Simulation summary

| formula | space group | functional | result |
|---|---|---|---|
| KCo3GeAs2 | Fmmm | r2SCAN meta-GGA | calculated density 5.02 g cm⁻³; formation energy with respect to competing phases 139 meV/atom; energy of cohesion 3.68 eV atom⁻¹; electronic density of states at the Fermi level N(EF) 0.32 per eV per atom |
| monoclinic K4MnO3I2 | P21/m | r2SCAN meta-GGA | calculated density 2.78 g cm⁻³; formation energy with respect to competing phases 21 meV/atom; energy of cohesion 3.60 eV atom⁻¹ |